First-principles data

r2SCAN, quasi-harmonic to first order run on orthorhombic AuAl9 (space group Cmcm) finished: direction-averaged linear expansion coefficient α_L(300 K) computed with the r2SCAN functional = 15.5 ppm/°C, r²SCAN mean coefficient of linear thermal expansion (CLTE) between 300 and 1000 K = 16.7 ppm/°C, Grüneisen γ (300 K, r²SCAN) = 1.92, isochoric temperature derivative of pressure at 300 K from r2SCAN = 4.34 MPa/K
r2SCAN run on orthorhombic Ca5Sb2O2 (space group Pbam) finished: crystal density = 3.77 g/cm^3, energy above the convex hull of competing phases = 44 meV/atom, cohesive energy (E_coh) = 4.47 eV atom⁻¹
r2SCAN, for the best-conducting or the mean polarisation run on Na2Ag2Sn (space group R-3m) (remark: above a zero of ε1 at 2.59 eV that is too damped to count) finished: ħω_p of the lowest plasmon (most conductive polarisation or polarisation average) = 9.48 eV
r2SCAN run on hexagonal ThIrGe (space group P-62m) finished: E_form = -0.97 eV atom⁻¹
r2SCAN run on Hg3SnF6 (space group Pa-3) finished: E_form = -1.87 eV atom⁻¹
r2SCAN's bands fitted to HSE06's (with spin-orbit coupling) run on triclinic Cs3Nb2Cl15 (space group P-1), temperature: 300, bands: hse06, carriers: holes, doping: 19 finished: E_g used (HSE06+SOC) = 2.94 eV
PBEsol run on rhombohedral AgBe2AlS4 (space group R3m) finished: crystal density = 3.65 g/cm^3
G₀W₀@r2SCAN run on NaAlSe2 (space group I4/mcm) finished: minimum direct band gap E_g (G0W0 on r2SCAN) = 4.31 eV, E_g,dir − E_g (G0W0 on r2SCAN) = 0.30 eV
r2SCAN run on monoclinic YCd4O(BO3)3 (space group Cm) finished: magnetization M = 0.00 μB/atom
r2SCAN, of the electrons alone, at long wavelengths run on orthorhombic SrIBr (space group Pbcm) finished: birefringence δ = 0.022, refractive index n = 1.903
r2SCAN run on trigonal Tl2Ga2Sb2O7 (space group P-3m1) finished: E_form = -1.52 eV atom⁻¹
r2SCAN run on RbNbWO6 (space group P41) finished: calculated smallest valence-to-conduction band separation at the same k-point = 3.69 eV
HSE06 run on monoclinic Cs2BrCl5 (space group P2_1/m) finished: magnetization M = 0.00 μB/atom
r2SCAN+rVV10 run on hexagonal La3NbSb5 (space group P6_3/mcm) finished: magnetization M = 0.00 μB/atom
r2SCAN+rVV10 run on PdOsAs2Se2 (space group P21) finished: crystal density = 9.24 g/cm^3, energy above the convex hull of competing phases = -14 meV/atom, cohesive energy (E_coh) = 4.47 eV atom⁻¹
r2SCAN+rVV10 run on tetragonal Ba4Sb5Br2 (space group I4/mmm) finished: mean atomic volume = 34.9 Å³ per atom
r2SCAN run on tetragonal GaSn8Ge (space group I-4) finished: calculated band gap = 0.00 eV
r2SCAN run on tetragonal YbRh2Ge2 (space group I4/mmm) finished: E_form = -0.91 eV atom⁻¹
r2SCAN+U+rVV10 run on Hg2MoO4 (space group P2/c) finished: magnetization M = 0.00 μB/atom
r2SCAN+rVV10 run on antiperovskite Y3AlC finished: magnetization M = 0.00 μB/atom
r2SCAN run on YRh6B4 (space group P-6m2) finished: crystal density = 9.51 g/cm^3, energy above the convex hull of competing phases = 219 meV/atom, cohesive energy (E_coh) = 6.00 eV atom⁻¹, Fermi-level density of states = 0.35 per eV per atom
the Bethe-Salpeter equation (on r2SCAN's bands) run on monoclinic Ba2PbO3 (space group Cm) finished: E_b^BSE (lowest singlet exciton) = 0.596 eV, splitting between the lowest singlet and the lowest bright exciton = 0.000 meV, total oscillator strength of the first bright excitonic transition = 1.64 per nm³, first bright exciton's oscillator strength in its most strongly absorbed polarisation = 4.9 per nm³, ΔE_ST = 267.1 meV
r2SCAN run on hexagonal ThIrGa (space group P-62m) finished: crystal density = 13.31 g/cm^3, energy above the convex hull of competing phases = -56 meV/atom, cohesive energy (E_coh) = 6.29 eV atom⁻¹, Fermi-level density of states = 0.57 per eV per atom
a learned potential, on a structure that the potential relaxed and DFT didn't run on orthorhombic MgZr6CdAl2 (space group Cmmm) finished: MLIP-relaxed volume (no DFT relaxation) = 20.76 Å³ per atom, energy of formation ΔE_f from a machine-learned interatomic potential at the geometry optimized with that potential rather than DFT = -0.240 eV atom⁻¹, machine-learned force field energy above the hull of competing phases (MLFF-optimised geometry, not optimised by DFT) = 31 meV/atom
PBEsol run on orthorhombic Sc2AlSi3 (space group Amm2) finished: E_form = -0.59 eV atom⁻¹
LDA against the same mixture run on LiCa2NpO6 (space group P21/c), compare: mixture finished: E(compound) − E(competing-phase mixture) in DFT-LDA = -19 meV/atom
r2SCAN+rVV10 run on Li2Br3(ClO4) (space group P2) finished: lowest optical phonon frequency ω_opt(Γ) = 26 cm-1, frequency of the highest optical mode at the Γ point (LO–TO splitting included) = 1193 cm-1
HSE06 run on orthorhombic KBr2Cl (space group Pnma) finished: calculated smallest valence-to-conduction band separation at the same k-point = 3.46 eV
r2SCAN+U run on trigonal LiScMo3O8 (space group P3m1) finished: crystal density = 5.52 g/cm^3, energy above the convex hull of competing phases = 83 meV/atom; vs expt.: density 5.51 g/cm³ (powder)
r2SCAN, for the best-conducting or the mean polarisation run on tetragonal Pd5In4Ga (space group P4/mmm), wavelength: 800, thickness: 10 (remark: above a zero of ε1 at 3.79 eV that is too damped to count) finished: ħω_p of the lowest plasmon (most conductive polarisation or polarisation average) = 12.77 eV
r2SCAN run on orthorhombic ThRuP (space group Pnma) finished: E_form = -1.04 eV atom⁻¹
r2SCAN run on tetragonal MgTl2 (space group I4/mmm) finished: calculated band gap = 0.00 eV